Calculated properties

Calculations on the reaction O-H* + Ru(EtCp)2 → O-Ru(EtCp)* + EtCpH (Ru(EtCp)2 = bis(ethylcyclopentadienyl)ruthenium) at a full inhibitor layer of octylphosphonic acid (bound by OctPO3H2 + OH* → PC8H18O3* + H2O; 0.7 per nm²) on methyl-functionalized amorphous SiO2 (model of SiOCH) with 2.8 Si-CH3/nm² and 1.4 OH/nm² (1.45 nm² supercell, gas pressure 10 Pa) with transition-state theory on rev-vdW-DF2//r2SCAN+rVV10 (remark: not checked against measurements; one patch of a glass that a learned potential made; the slab may have a lower form; with estimated vibrations) yield a log10 of the site-normalised net rate (s⁻¹) at 150 °C, parallel reactions not considered of -23.1, a log10 of the site-normalised net rate (s⁻¹) at 250 °C, parallel reactions not considered of -17.9 and a log10 of the site-normalised net rate (s⁻¹) at 350 °C, parallel reactions not considered of -14.4.
With scalar-relativistic r2SCAN, we obtain for a single gas-phase pair of neutral N and Sb atoms (spin-polarized (unrestricted), lowest state found) a ⟨S²⟩ at 1 Å of 2.01, a ⟨S²⟩ at 1.1 Å of 0.00, a ⟨S²⟩ at 1.2 Å of 0.00, a ⟨S²⟩ at 1.3 Å of 0.00, a ⟨S²⟩ at 1.4 Å of 0.00 and a ⟨S²⟩ at 1.5 Å of 0.00.
With r2SCAN-D4/SMD//B3LYP-D4, we obtain for HF2⁻-mediated Si–O bond scission in the SiO2 model cluster Si(OH)F2-OSi(OH)3 in water (plus 3 explicit H2O, etchant conc. 1 M, proceeding associatively) (remark: this method missed its lab check) a ΔG(separated reactants → product complex) at 25 °C of -32.5 kJ/mol.
With rev-vdW-DF2//r2SCAN+rVV10, we obtain for the etch step PF3(g) → F (on 1 Ge) + PF2 (on 1 Ge) (PF3 breaking its P-F bond) on clean Ge(100)-p(2×2) with asymmetric dimers (supercell cross-section 1.28 nm²) (remark: not checked against measurements; a higher saddle may lie on the way) a forward barrier from the adsorbed state of 0.42 eV, a transition state energy E_TS referenced to the free reactants of -0.10 eV and a ΔE‡_rev of 0.30 eV.
With PW6B95-D3(BJ)//ωB97X-D3(BJ), we obtain for the metathesis reaction SiH3N(CH3)2 + AlCl3 → SiH2ClN(CH3)2 + AlHCl2 in the gas phase (remark: not checked against measurements; the saddle lies below the separated products) an enthalpy of activation at 298 K (singlet pathway, from separated reactants) of 9.8 kJ/mol.
Calculations on polar orthorhombic (Pca21) ZrO2 with In on 3.12% of the cation sites and Ta on 3.12% of the cation sites (stress-free, one quasi-random Zr30InTaO64 cell, single domain, axis 1 the long one and 3 along the polarization as counted from fluorite) with r2SCAN (remark: not checked against measurements) yield a C11 of 341 GPa, a C22 of 383 GPa, a C33 of 376 GPa, a C23 of 125 GPa, a C13 of 98 GPa and a C12 of 131 GPa.
With PBE0-D3(BJ), we obtain for the gas-phase reaction TiF4 + H2S → TiF3(SH) + HF a transition-state imaginary wavenumber (magnitude) of 640 cm^-1, a S···H separation in the TS structure for the bond undergoing scission of 1.605 Å, a Ti···F separation in the TS structure for the bond undergoing scission of 2.030 Å, an internuclear distance of the partially formed F-H bond in the activated complex of 1.166 Å and an internuclear distance of the partially formed Ti-S bond in the activated complex of 2.527 Å.
With scalar-relativistic LDA, we obtain for a single gas-phase pair of neutral Fe and Ag atoms (lowest-energy state found, with respect to the isolated atoms) (remark: not checked against measurements) an interaction potential at an internuclear distance of 0.7 Å of 563.3 eV, an interaction potential at an internuclear distance of 0.8 Å of 327.6 eV, an interaction potential at an internuclear distance of 0.9 Å of 199.5 eV, an interaction potential at an internuclear distance of 1 Å of 125.0 eV, an interaction potential at an internuclear distance of 1.1 Å of 79.41 eV and an interaction potential at an internuclear distance of 1.2 Å of 50.16 eV.
Calculations on N on Si's site in α-MoSi2 (I4/mmm) with RPBE (remark: not checked against measurements) yield a relaxation volume of -2.1 Å^3, a dE_f/dε for biaxial strain in the (001) plane, tension positive of 216 meV/% and a dE_f/dε (uniaxial stress ∥ [100], tensile ε > 0) of 81 meV/%.
With binary-encounter-Bethe (BEB) theory on Hartree-Fock orbitals with an ωB97M-V threshold, we obtain for gaseous Zr(NHMe)(OMe)3 (name: trimethoxo(methylamido)zirconium) (remark: not checked against measurements; Hartree-Fock's electronic state may differ from DFT's) a total electron impact ionisation cross-section at 10 eV of 0.330 Å², a total electron impact ionisation cross-section at 12 eV of 0.788 Å², a total electron impact ionisation cross-section at 15 eV of 2.58 Å², a total electron impact ionisation cross-section at 20 eV of 6.84 Å², a total electron impact ionisation cross-section at 30 eV of 13.8 Å² and a total electron impact ionisation cross-section at 50 eV of 20.0 Å².
With HSE06, we obtain for Ti on Hf's site in HfZrO4 (Pc) (an ordered alloy, in its lowest form at each charge) (remark: the supercell may bias an open shell's anisotropy; not checked against measurements) a minimum eigenvalue of the elastic dipole tensor P(q = -1), electron chemical potential at the VBM (positive for a defect that expands the host) of -3.3 eV, a middle eigenvalue of the elastic dipole tensor, charge state -1, E_F at the valence band maximum (positive for lattice expansion) of 0.2 eV and an elastic dipole tensor, max. principal value (q = -1, E_F at VBM, > 0 for expansion) of 0.4 eV.
With PBEsol at r2SCAN's lattice, we obtain for a C–Sr defect pair (C_O–Sr_Hf) in monoclinic HfO2 (charge -2, at a 3-fold site of O, C1 symmetry, local vibrational mode: the only one, an asymmetric Hf-C-Hf stretch) (remark: its lab check passed, but had no case like this) a harmonic vibrational wavenumber of 872 cm^-1.
With r2SCAN, we obtain for C (Fd-3m) (in shear on (001) along [100], other stresses relaxed) (remark: past the first instability in r2SCAN) a length of the most stretched C–C bond at 31.5% shear strain of 1.772 Å, a length of the most stretched C–C bond at 35% shear strain of 1.812 Å, a length of the most stretched C–C bond at 38.5% shear strain of 1.856 Å and a length of the most stretched C–C bond at 42% shear strain of 1.916 Å.
With ωB97M-V/SMD//B3LYP-D4, we obtain for the second intermediate in the aqueous cleavage of the Si-N bond of Si(NHSiH3)3-NH2 (a cluster model of silicon nitride) by HF with H3O⁺ (3 further explicit waters, etchant at 1 mol/L, its parts already together, associative path; at this point: adduct) a Wiberg bond index of the Si–N bond to the leaving group of 0.46, an intrinsic atomic orbital partial charge on the central silicon atom of 1.76 e, an IAO partial charge of the leaving nitrogen atom of -0.77 e and a WBI of the newly formed Si–F bond of 0.45.
With DD-r2SCAN, we obtain for an O vacancy (V_O) in C-type Sc2O3 (energetically preferred configuration in each charge state) (remark: the supercell may bias an open shell's anisotropy; not checked against measurements) a minimum eigenvalue of the elastic dipole tensor P(q = +1), electron chemical potential at the VBM (positive for a defect that expands the host) of -0.8 eV, a middle eigenvalue of the elastic dipole tensor, charge state +1, E_F at the valence band maximum (positive for lattice expansion) of 0.8 eV and an elastic dipole tensor, max. principal value (q = +1, E_F at VBM, > 0 for expansion) of 2.2 eV.
With HSE06 ΔSCF on r2SCAN geometries, we obtain for an In atom (neighbours O at 2.01, 2.02, 2.10 and 2.24 Å; nearest metal Zn at 3.09 Å; 2.17 Å from the defect) at an O vacancy (charge +2; the missing O was bonded to 2 In and 1 Ga; nearest metals In at 2.2 Å, Ga at 2.3 Å, In at 2.4 Å, In at 3.3 Å and Ga at 3.6 Å) in amorphous InGaZnO4 of low density (5.53 g/cm³) (remark: not checked against measurements; a learned potential made the glass; without the cell's charged background, about 0.2 eV higher per unit of positive charge) an In 3d core-level shift (CLS) from the mean In binding energy in the pristine film of 0.96 eV.
With r2SCAN+rVV10//rev-vdW-DF2, we obtain for the step from cyclo[C(CHCH)CHCHCHCH]* and O* (initial state) to cyclo[C(CHC)CHCHCHCH]* and OH* (final state) on the Ru(0001) facet (remark: not checked against measurements) a ΔE_r (each adsorbed species calculated separately) of 0.52 eV.
With r2SCAN, we obtain for Si-substituted InP (F-43m, 3.12% Si occupancy on the P site, 6.1×10²⁰ cm⁻³) (neutral dopants in a periodic supercell, lattice constants fixed at the undoped r2SCAN+rVV10 values, without SOC) (remark: not checked against measurements) an energy difference between the valence band edge and the Fermi level (E_v − E_F) of 0.155 eV and a distance of the Fermi level below the bottom of the conduction band of 1.173 eV.
Calculations on the gas-phase reaction MoCl5 + Si(NH2)3 → MoCl4 + SiCl(NH2)3 (second reactant: a molecular model of a K centre, which is a threefold Si with an unpaired electron; surface modeled: silicon nitride) with collision theory for hard spheres 5 Å across (remark: not checked against measurements; no saddle was found, and the real rate may be far lower; the pair has a much lower bound form, so the molecule may stay on the site instead) yield a decadic logarithm of an upper limit on the reaction rate constant in cm³ per molecule per second at 100 °C in the high-pressure limit of -9.5, a decadic logarithm of an upper limit on the reaction rate constant in cm³ per molecule per second at 200 °C in the high-pressure limit of -9.5, a decadic logarithm of an upper limit on the reaction rate constant in cm³ per molecule per second at 300 °C in the high-pressure limit of -9.5 and a decadic logarithm of an upper limit on the reaction rate constant in cm³ per molecule per second at 400 °C in the high-pressure limit of -9.4.
Calculations on inward diffusion of N at the Mo(110) surface (1.8 N atoms/nm², from its most stable site up to 2.15 Å deep to that 2.15 to 4.3 Å deep) with BEEF-vdW + harmonic transition-state theory on rescaled rev-vdW-DF2 geometries and vibrations yield a log₁₀ rate constant (s⁻¹) at 200 °C of -2.8, a log₁₀ rate constant (s⁻¹) at 300 °C of -0.1 and a log₁₀ rate constant (s⁻¹) at 400 °C of 1.8.
With scalar-relativistic PBE0, we obtain for a single gas-phase pair of neutral F and Ge atoms (lowest-energy state found, with respect to the isolated atoms) (remark: not checked against measurements) an interaction potential at an internuclear distance of 1 Å of 36.33 eV, an interaction potential at an internuclear distance of 1.1 Å of 18.08 eV, an interaction potential at an internuclear distance of 1.2 Å of 7.432 eV, an interaction potential at an internuclear distance of 1.3 Å of 1.320 eV, an interaction potential at an internuclear distance of 1.4 Å of -2.105 eV and an interaction potential at an internuclear distance of 1.5 Å of -3.941 eV.
With r2SCAN+rVV10, we obtain for wurtzite Al0.67Sc0.33N with Be on 8.33% of the cation sites and O on 8.33% of the anion sites (stress-free, one quasi-random Al28Sc16Be4N44O4 cell, single domain) an unrelaxed-ion elastic constant C33 of 357 GPa.
With rev-vdW-DF2, we obtain for an interstitial C atom beneath the Mo3Si(110) surface with Si termination (areal carbon concentration 1.5 nm⁻², lowest-energy configuration with the atom in the first 2.15 Å below the surface) a ν_min(C) (lowest of 3 modes, fixed host) of 356 cm^-1, a ν_mid(C) (middle of 3 modes, fixed host) of 435 cm^-1 and a wavenumber ν̃ of the highest of three localised carbon vibrations in a static lattice of 878 cm^-1.
With ωB97M-V//ωB97X-D3(BJ), we obtain for dissociative electron ionisation of an isolated TeF2 molecule giving neutral TeF, F⁺ and 2 outgoing electrons (remark: not checked against measurements) a thermochemical threshold at 0 K of 21.05 eV.
Calculations on an Al atom (in CH3Al; bonded to C, and to 3 Ir of the surface) of reacted AlHMe2 (split into CH3Al (on Ir), H (on Ir) and CH3 (on Ir)) on pristine iridium (111) substrate (at a coverage of 0.98/nm²) with r2SCAN on r2SCAN+rVV10 geometries (remark: other products may be lower) yield an initial-state Bader charge of Al (no core hole) of 2.11 e, a final-state partial charge on Al from Bader analysis, including the charge of the core hole of 1.45 e and a change in adsorbate Bader electron population from the ground state to the core-hole state (overestimates electron transfer) of 1.51.
With optB88-vdW//rev-vdW-DF2, we obtain for the elementary step C2H2* → 2CH* on the Cu(111) surface (remark: the same calculation in rev-vdW-DF2 missed its lab check; the saddle has no imaginary mode on a rigid slab) a reaction barrier measured from the adsorbed reactant of 2.07 eV and an E_TS − E(gas-phase reactant) of 0.74 eV.
With r2SCAN, we obtain for Cl substituting for Co at the coincidence interface of Si-terminated CoSi2(111) with N-terminated wurtzite AlN(000-1) (substituting for Co 1.5 Å from the interface plane, one solute atom per 1.10 nm², matched at 9:13 surface cells, rotated by 13.9°, AlN strained by 0.7% and 0.7%) (remark: not checked against measurements; an idealized interface, with no sites tried inside the AlN) a ΔE_seg from a substitutional site in bulk CoSi2 (negative = attractive) of -0.62 eV.
Calculations on diffusion of the Ni self-interstitial along the Σ11 (113)[1-10] symmetric tilt grain boundary in fluorite NiSi2 with RPBE (remark: not checked against measurements; the defect's lowest form includes an antisite, and might come apart; a path might leave an antisite behind) yield an E_m along [33-2] of 1.28 eV, a migration barrier along the easiest direction, referenced to bulk of -0.84 eV and a migration barrier in the easiest direction minus the bulk's, plus the segregation energy of -2.32 eV.
Calculations on the gas-phase reaction SnMe3(acac) → SnMe3 + acac (acac: acetylacetonato) with PBE0-D3(BJ) yield a shortest Sn-O bond length to the leaving ligand in the reactant of 2.101 Å, a longest Sn-O bond length to the leaving ligand in the reactant of 2.387 Å, a summed Wiberg-Mayer bond order to the departing ligand of 0.69, a q_Bader(LG), reactant (LG = leaving group) of -0.74 e and a D_e (frozen fragment geometries) of 389 kJ/mol.
Calculations on an Ir substitutional (Ir_Si) in diamond cubic Si (Fd-3m) (q = +1, defect density 1×10²⁰ cm⁻³, without phonon-carrier scattering) with PBEsol (partly with r2SCAN force constants) + T-matrix and Boltzmann transport (remark: the same calculation in r2SCAN missed its lab check on dopants that give free carriers; from a small supercell, whose images affect the defect strongly) yield a ⟨τ_ph-def⁻¹⟩ at 1 THz (mass difference only) of 1.6 ns⁻¹, a ⟨τ_ph-def⁻¹⟩ at 1.5 THz (mass difference only) of 18 ns⁻¹, a ⟨τ_ph-def⁻¹⟩ at 2 THz (mass difference only) of 330 ns⁻¹, a ⟨τ_ph-def⁻¹⟩ at 3 THz (mass difference only) of 77 ns⁻¹, a ⟨τ_ph-def⁻¹⟩ at 4 THz (mass difference only) of 50 ns⁻¹ and a ⟨τ_ph-def⁻¹⟩ at 6 THz (mass difference only) of 59 ns⁻¹.
Calculations on a Ru vacancy (V_Ru) in RuSi (Pm-3m) with RPBE + dilute-defect thermodynamics (remark: not checked against measurements) yield an E_f,eff (low T, stoichiometric composition) of 0.62 eV.
With PBEsol on r2SCAN geometries, we obtain for the coherent twin boundary with (111) as the twin plane in ZnTe (F-43m) (rotational twin, ε_zz = +3% (z normal to the twin plane), with the work term at that fixed stress included) a potential energy offset for electrons across the fault, cation-face side minus anion-face side of -0.009 eV.